Simulation summary

We ran LDA on Ti-site-substituted CaTiO3 in the perovskite structure (2 Zr per 8 f.u.) (stress-free P21 structure, one SQS configuration, axes of the pseudocubic cell with a ≤ b ≤ c) (remark: the same calculation in r2SCAN+rVV10 missed its lab check; functionals give different space groups) and found that its soft-mode frequency along a is 70 cm-1, its soft-mode frequency along b is 130 cm-1, its soft-mode frequency along c is 98 cm-1, its soft-mode share of the ionic permittivity along a is 0.80, its soft-mode share of the ionic permittivity along b is 0.29 and its soft-mode share of the ionic permittivity along c is 0.45.
When rutile-type TiO2 with 1 Al and 1 Ta substituted on the Ti sublattice per 8-formula-unit cell (coherent epitaxial (101) film on MoO2, most stable of the arrangements tested, P1 structure, in the ideal rutile frame) is calculated with LDA (remark: the same calculation in r2SCAN+rVV10 missed its lab check; for one orientation of the dopants; r2SCAN+rVV10 missed a lab check of how strain shifts anatase's soft mode; undoped rutile TiO2 comes out much too soft), the soft-mode frequency along a is 50 cm-1, the soft-mode frequency along b is 50 cm-1, the soft-mode frequency along c is 115 cm-1, the soft-mode share of the ionic permittivity along a is 0.29, the soft-mode share of the ionic permittivity along b is 0.19 and the soft-mode share of the ionic permittivity along c is 0.22.
When a (001)-oriented anatase TiO2/SiO2 superlattice (1/1 cation monolayers per period, unstressed, I-4m2 phase, axes as in the undistorted anatase cell, a ≤ b) is calculated with LDA (remark: the same calculation in r2SCAN+rVV10 missed its lab check), the soft-mode frequency along a is 395 cm-1, the soft-mode frequency along b is 395 cm-1, the soft-mode frequency along c is 473 cm-1, the soft-mode share of the ionic permittivity along a is 0.21, the soft-mode share of the ionic permittivity along b is 0.21 and the soft-mode share of the ionic permittivity along c is 0.62.
We ran r2SCAN+rVV10 on rock-salt MgO with 4 Ba for Mg in 16 formula units (one quasi-random cell, stress-free, space group P1, pseudocubic axes a ≤ b ≤ c) (remark: this method missed its lab check; the rock-salt cell is probably only metastable; the rock-salt cell is partly reconstructed) and found that its soft-mode frequency along a is 54 cm-1, its soft-mode frequency along b is 139 cm-1, its soft-mode frequency along c is 54 cm-1, its soft-mode share of the ionic permittivity along a is 0.28, its soft-mode share of the ionic permittivity along b is 0.12 and its soft-mode share of the ionic permittivity along c is 0.11.